Simulation summary

V$_2$N (space group P-31m), H trapped at a vacancy of V, H coordinated by 5 V and 2 N, vacancy formation energy included, H referenced to H$_2$ gas and removed V to elemental V; r2SCAN meta-GGA (remark: not checked against measurements); solution energy (without zero-point energy) 2.46 eV; solution energy (with zero-point energy) 2.50 eV
TaSi$_2$ (space group P6$_2$22), W on the Si site ($\mathrm{W_{Si}}$), rich limits from the elemental reference phases or the onset of spontaneous vacancy formation, neglecting secondary compound phases; PBEsol on r2SCAN geometries (remark: not checked against measurements); solution energy (Ta-rich, W from bulk W) 1.85 eV; solution energy (Si-rich, W from bulk W) 2.72 eV
F-doped silicon oxide (SiOF) with 7 at.% F (amorphous Si$_{36}$F$_8$O$_{68}$ model), one He atom, deepest energy well in a single cell, centered 3.17 Å from the closest atom of the undisturbed matrix, with a closest contact of 3.18 Å between He and O; r2SCAN on r2SCAN+rVV10 geometries (remark: not checked against measurements; the glass is a bond-switching model); solution energy (from the free gas, negative if bound) -0.01 eV
single interstitial Mo atom in a-GeSe$_2$, total charge +1, E$_F$ halfway between the band edges, sample mean over cells with the metal at each cell's lowest-energy site; DD-PBE0 on r2SCAN geometries (remark: not checked against measurements; a learned potential made the glass; the guest binds to a flaw of the glass in some cells; the glass settled further in some cells); solution energy (against a free Mo atom) -5.33 eV
NbN (space group P-6m2), interstitial Si; PBEsol on r2SCAN geometries (remark: not checked against measurements); solution energy (against bulk Si) 8.11 eV
NiSi (space group Pnma), Sn on the Ni site ($\mathrm{Sn_{Ni}}$); optB86b-vdW on r2SCAN geometries (remark: not checked against measurements); solution energy (against bulk Sn and bulk Ni) 4.32 eV
an extra Cu atom in amorphous Na2Si2O5, charge 0, mean over cells' lowest sites; r2SCAN+rVV10 on r2SCAN geometries (remark: not checked against measurements; a learned potential made the glass; charge or spin leaves the guest in some cells); solution energy (against bulk Cu) 2.54 eV; solution energy (against a free Cu atom) -1.59 eV
MoSi$_2$ (space group I4/mmm), W on the Si site ($\mathrm{W_{Si}}$), rich limits from the elemental reference phases or the onset of spontaneous vacancy formation, neglecting secondary compound phases; RPBE on r2SCAN geometries (remark: not checked against measurements; may not be converged with the cell's size); solution energy (Mo-rich, W from bulk W) 2.77 eV; solution energy (Si-rich, W from bulk W) 3.46 eV
methylated silica glass (SiCOH) with three Si atoms per methyl group (simulation cell Si$_{30}$C$_{10}$O$_{55}$H$_{30}$), one NH3 molecule, lowest-energy solute site in one amorphous cell, centred 2.68 Å from the nearest atom of the solute-free host, minimum solute–host separation r(H–H) = 2.51 Å; PBE0-D3(BJ) on r2SCAN+rVV10 geometries (remark: not checked against measurements; the glass is a bond-switching model); solution energy (from the free gas, negative if bound) -0.44 eV
RuTi (space group Pm-3m), Cu on the Ti site ($\mathrm{Cu_{Ti}}$), rich limits from the elemental reference phases or the onset of spontaneous vacancy formation, neglecting secondary compound phases; RPBE on r2SCAN geometries (remark: not checked against measurements; may not be converged with the cell's size); solution energy (Ru-rich, Cu from bulk Cu) 0.24 eV; solution energy (Ti-rich, Cu from bulk Cu) 1.72 eV
Co_i in CDO (SiCOH), CH3/Si = 2/3, total charge +2, E$_F$ halfway between the band edges, sample mean over cells with the metal at each cell's lowest-energy site; r2SCAN+rVV10 on r2SCAN geometries (remark: not checked against measurements; the glass is a bond-switching model); solution energy (against bulk Co) 4.34 eV; solution energy (against a free Co atom) -0.55 eV
OSG (SiCOH) with one methyl group per Si atom (modeled as Si$_{22}$C$_{22}$O$_{33}$H$_{66}$), one triplet O2 molecule, deepest energy well in a single cell, centered 2.17 Å from the closest atom of the undisturbed matrix, with a closest contact of 2.57 Å between O and H; r2SCAN+rVV10 (remark: not checked against measurements; the glass is a bond-switching model; the search can miss sites where the gas takes an electron or reacts); solution energy (from the free gas, negative if bound) -0.21 eV; zero-point correction to the solution energy 0.02 eV
isolated Ru atom dissolved in a-SiO$_2$ (OH:Si = 1:6), total charge -1, E$_F$ halfway between the band edges, sample mean over cells with the metal at each cell's lowest-energy site; HSE06 on r2SCAN geometries (remark: not checked against measurements; the glass is a bond-switching model); solution energy (against a free Ru atom) 0.36 eV
carbon-bridged OSG (SiCOH) with bridging CH$_2$:O = 1:3 (model Si$_{32}$C$_{16}$O$_{48}$H$_{32}$), one Ne atom, deepest energy well in a single cell, centered 2.56 Å from the closest atom of the undisturbed matrix, with a closest contact of 2.60 Å between Ne and H; r2SCAN on r2SCAN+rVV10 geometries (remark: not checked against measurements; the glass is a bond-switching model); solution energy (from the free gas, negative if bound) -0.06 eV
single interstitial Ir atom in a-Ta$_{50}$N$_{32}$O$_{18}$, relaxed from the largest voids, site-averaged; RPBE on r2SCAN geometries (remark: not checked against measurements; a learned potential made the glass; the glass settled further at some sites); solution energy (against bulk Ir) 1.07 eV
single interstitial Cu atom in a-Ru$_{80}$P$_{20}$, relaxed from the largest voids, site-averaged; PBEsol on r2SCAN geometries (remark: not checked against measurements; a learned potential made the glass); solution energy (against bulk Cu) 0.75 eV
single interstitial Cu atom in a-La$_2$Si$_2$O$_7$, total charge +2, E$_F$ halfway between the band edges, sample mean over cells with the metal at each cell's lowest-energy site; HSE06 on r2SCAN geometries (remark: not checked against measurements; a learned potential made the glass); solution energy (against a free Cu atom) -2.07 eV
single interstitial La atom in a-TiN, relaxed from the largest voids, site-averaged; RPBE on r2SCAN geometries (remark: not checked against measurements; a learned potential made the glass; the glass settled further at some sites); solution energy (against bulk La) -0.18 eV
single interstitial Mo atom in a-TiO$_2$, total charge +6, E$_F$ halfway between the band edges, sample mean over cells with the metal at each cell's lowest-energy site; DD-PBE0 on r2SCAN geometries (remark: not checked against measurements; a learned potential made the glass); solution energy (against a free Mo atom) -10.73 eV
ZrN (space group Fm-3m), Ru on the Zr site ($\mathrm{Ru_{Zr}}$), rich limits from the elemental reference phases or the onset of spontaneous vacancy formation, neglecting secondary compound phases; r2SCAN meta-GGA (remark: not checked against measurements); solution energy (Zr-rich, Ru from bulk Ru) 4.39 eV; solution energy (N-rich, Ru from bulk Ru) 2.17 eV
single interstitial In atom in a-Al$_3$O$_3$N, in the 0 charge state, mean over the most stable site of each cell; r2SCAN+rVV10 on r2SCAN geometries (remark: not checked against measurements; a learned potential made the glass; charge or spin leaves the guest in some cells); solution energy (against bulk In) 3.25 eV; solution energy (against a free In atom) 0.61 eV
IrO$_2$ (space group P4$_2$/mnm), W on the Ir site ($\mathrm{W_{Ir}}$); optB86b-vdW on r2SCAN geometries (remark: not checked against measurements); solution energy (against bulk W and bulk Ir) -3.33 eV
ZrB$_2$ (space group P6/mmm), interstitial Ni atom ($\mathrm{Ni_{i}}$); r2SCAN meta-GGA (remark: not checked against measurements; may not be converged with the cell's size; it pushes an atom of B off its site); solution energy (against bulk Ni) 5.61 eV
Ni3Si (space group Pm-3m), O trapped at a vacancy of Ni, O next to 1 Si and 2 Ni, including the vacancy's formation, O taken from O2 gas, removed Ni referred to the pure element; PBEsol on rescaled r2SCAN geometries (remark: not checked against measurements); solution energy (without zero-point energy) 1.27 eV; solution energy (with zero-point energy from r2SCAN) 1.30 eV
CoSi2 (space group Fm-3m), Mn on Si's site; PBEsol on r2SCAN geometries (remark: not checked against measurements); solution energy (against bulk Mn and bulk Si) 1.01 eV
single interstitial Ge atom in a-Si$_3$N$_4$, total charge +2, E$_F$ halfway between the band edges, sample mean over cells with the metal at each cell's lowest-energy site; PBEsol on r2SCAN geometries (remark: not checked against measurements; a learned potential made the glass; the guest binds to a flaw of the glass in some cells); solution energy (against bulk Ge) 2.44 eV; solution energy (against a free Ge atom) -1.71 eV
an extra Sn atom in amorphous Ti42C17N41, relaxed from the largest voids, mean over sites; PBEsol on r2SCAN geometries (remark: not checked against measurements; a learned potential made the glass; the glass settled further at some sites); solution energy (against bulk Sn) 0.76 eV
TiSi2 (space group Fddd), Nb on Ti's site; optB86b-vdW on r2SCAN geometries (remark: not checked against measurements); solution energy (against bulk Nb and bulk Ti) -0.01 eV
interstitial Ge atom in fluorinated silicate glass (SiOF) containing 7% F, in the 0 charge state, mean over the most stable site of each cell; DD-PBE0 on r2SCAN geometries (remark: not checked against measurements; the glass is a bond-switching model); solution energy (against a free Ge atom) -0.36 eV
Ta$_2$N (space group P-31m), Ag on the Ta site ($\mathrm{Ag_{Ta}}$), rich limits from the elemental reference phases or the onset of spontaneous vacancy formation, neglecting secondary compound phases; optB86b-vdW on r2SCAN geometries (remark: not checked against measurements); solution energy (Ta-rich, Ag from bulk Ag) 3.29 eV; solution energy (N-rich, Ag from bulk Ag) 1.74 eV
Nb$_2$N (space group P-31m), W on the Nb site ($\mathrm{W_{Nb}}$); PBEsol on r2SCAN geometries (remark: not checked against measurements); solution energy (against bulk W and bulk Nb) 1.21 eV
single interstitial Cu atom in a-Al$_2$SiO$_5$, total charge +1, E$_F$ halfway between the band edges, sample mean over cells with the metal at each cell's lowest-energy site; HSE06 on r2SCAN geometries (remark: not checked against measurements; a learned potential made the glass); solution energy (against a free Cu atom) -2.36 eV